| Compound | Symmetry | Case | Functional | Remark | Result |
|---|---|---|---|---|---|
| Ge4Sn2SeTe5 | P3m1, No. 156 | - | MACE-MPA-0 (machine-learned potential) | - | lowest optical phonon at the zone centre (negative if imaginary) 24.48 cm⁻¹ |
| Sn2Ni2TaY | R3m, No. 160 | - | MACE-MPA-0 (machine-learned potential) | - | bulk modulus 114 GPa |
| AgAuBr5 | C2/m, No. 12 | -1.6% biaxial strain in the (100) plane | r2SCAN+D3(BJ) | - | lattice constant a 12.08 Å; lattice constant b 5.063 Å; lattice constant c 7.656 Å; density 5.355 g/cm³; mean distance to the nearest neighbour 2.468 Å; shortest distance from Au to its first shell of neighbours 2.438 Å |
| Au2BeSiTe4 | I-42m, No. 121 | - | MACE-MPA-0 (machine-learned potential) | - | bulk modulus 49 GPa |
| AgTiHfMg | P4mm, No. 99 | - | DFT (r2SCAN) | - | formation energy -0.06 eV/atom |
| In3GaP3Sb | Cm | -3% uniaxial strain along [010] | DFT (r2SCAN) | - | volume 26.0 Å³/atom |
| CrScO4 | I41/amd, No. 141 | spins ferromagnetic | DFT-PBEsol | - | density of states within about 0.4 eV of the Fermi level 0.406 states/eV per atom; spin polarisation near the Fermi level 89.70 %; largest spin moment on one atom 0.881 μB |
| Al4In2As5P | P3m1, No. 156 | - | DFT-PBEsol | - | hole mass (harmonic mean over directions) 0.203 m_e; shear modulus (Hill average) 34.07 GPa; Young's modulus (Hill average) 87.54 GPa; elastic constant C11 116.8 GPa; elastic constant C12 47.67 GPa |
| BiBa2SbO6 | Cm, No. 8 | - | DFT (r2SCAN) | doubtful | extinction coefficient at 589 nm 0.514 |
| Nb2CSe2 | R-3m, No. 166 | +2% biaxial strain in the (0001) plane | rev-vdW-DF2 | - | volume 17.7 Å³/atom |
| Zn2PbMgSe2S2 | Cm, No. 8 | - | DFT-PBEsol | - | hole mass (harmonic mean over directions) 0.640 m_e; shear modulus (Hill average) 13.76 GPa; Young's modulus (Hill average) 37.94 GPa; Poisson's ratio (Hill average) 0.379; longitudinal speed of sound in a polycrystal 3.628 km/s |
| SnTi3 | Pm-3m, No. 221 | - | DFT (LDA) | doubtful: the average over energy may be far from the value at the Fermi level itself, and can even change the other way | density of states within about 0.2 eV of the Fermi level 1.463 states/eV per atom |
| Mn6C | P-31m, No. 162 | - | HSEsol | - | lowest optical phonon at the zone centre (negative if imaginary) 189.2 cm⁻¹ |
| BaSiOSe2 | P212121, No. 19 | - | SevenNet-0 (machine-learned potential) | without LO-TO splitting | highest zone-center phonon frequency 850 cm-1 |
| PtCo3 | I4/mmm, No. 139 | -4.5% uniaxial strain along [001] | DFT-PBEsol | doubtful | energy relative to the unstrained cell 14.46 meV/atom |
| Zr5HfSe6 | P-62m, No. 189 | - | DFT-PBEsol | - | formation energy -1.05 eV/atom |